{"compound": "bilayer of WSiGeN4 (N-Ge-N-W-N-Si-N from the bottom) on MoSi2N4 in AbBcBbA CbBaBbC stacking", "system": "sites lettered from the bottom, anions in capitals, strained to a common lattice", "method": "rev-vdW-DF2 with spin-orbit coupling", "remark": "not checked against measurements", "E_VBM(Γ) − E_vac (top side) [eV]": -4.954, "contribution of layer 1 from the bottom to the valence band maximum [%]": 96, "contribution of layer 2 from the bottom to the valence band maximum [%]": 4, "K-valley conduction band edge Ec relative to the vacuum level on the upper side [eV]": -3.439, "wavefunction weight on layer 1 from the bottom at the conduction band edge Ec [%]": 0.00, "wavefunction weight on layer 2 from the bottom at the conduction band edge Ec [%]": 100}